Calculated properties

Task: estimate the r2SCAN+rVV10 result for Mo substituting for W (site 2 of 2) in WSiC2 (P3m1) (1 in 8) (remark: doubtful: the cells may differ in a second way, such as a distortion that only some of them made, so their differences needn't come from the stated change).
Answer: density of states N(E) averaged over approximately E_F ± 0.4 eV 0.340 states/eV per atom

Task: estimate the DFT (PBEsol) result for the (001) surface of rutile hafnium oxide (6.4 Å thin film).
Answer: average nearest-neighbour interatomic distance 1.939 Å, slab thickness between the outermost nuclei 4.934 Å and minimum atomic pair distance r_min 1.916 Å

Q: What does DFT (PBEsol) give for cubic perovskite BaRuO3 (Pm-3m)?
A: The calculated bandgap is 0.00 eV.

Task: estimate the optB86b-vdW result for the (101̄1) surface of rhombohedral antimony (R3̄m) (3.6 Å thin film).
Answer: calculated bandgap 0.21 eV
Experiment gives bulk Sb (amorphous) a band gap of 0.1 eV.

Q: What does PBEsol+D3(BJ) give for the (100) surface of In2S2Se (C2) (4.9 Å film)?
A: The electron affinity is 5.29 eV.

Task: estimate the HSE06@PBE result for the (100) surface of GaAl₂N₃ (Cmc2₁) (9.4 Å thin film).
Answer: ionisation energy 6.78 eV

Task: estimate the PBEsol+U result for a (001) thin film of CaGe (thickness ≈ 8 Å).
Answer: density of states N(E) averaged over approximately E_F ± 0.2 eV 0.477 states/eV per atom

Q: What does optB86b-vdW give for a two-dimensional crystal of 4H-tin disulfide (P6₃mc) (3-layer slab)?
A: The cleavage energy E_cl is 0.33 J/m^2.

Task: estimate the DFT (PBE) result for Si₂CN₄ (Aea2).
Answer: V/N 13.5 Å³/atom

Task: estimate the DFT (PBE) result for a neutral Be-on-Zn antisite in BeZnSe2 (P3m1) (36-atom cell).
Answer: average nearest-neighbor outward relaxation at the defect site -0.166 Å and largest host-atom relaxation distance 0.175 Å

Q: What does DFT (PBE) give for the (010) surface of CdZnSb3I (Cc) (10.0 Å film)?
A: The electron affinity is 4.21 eV.

Q: What does DFT (r2SCAN) give for the (110) surface of NaCl-type yttrium antimonide (6.5 Å thin film) (remark: doubtful)?
A: The work function φ is 3.98 eV.

Q: What does PET-OMAD-S (machine-learned potential) give for the (110) surface of AlSb (F-43m) (8.8 Å film)?
A: The E_surf is 0.60 J/m^2.

Q: What does DFT-LDA give for the (11-20) surface of SnSi3 (R3m) (6.1 Å film, hydrogen-capped) (remark: doubtful: it includes the strain energy of another functional's geometry)?
A: The excess energy per unit surface area vs. the bulk and free H₂ molecules is 0.093 J/m^2.

Q: What does SCAN give for Ga2AlPSb2 (P3m1)?
A: The density of states N(E) averaged over approximately E_F ± 0.4 eV is 0.048 states/eV per atom.

Task: estimate the DFT (PBE) result for the (112̄0) surface of AlBN₂ (R3m) (14.2 Å thin film) (remark: doubtful: it includes the strain energy of another functional's geometry).
Answer: E_surf 0.44 J/m^2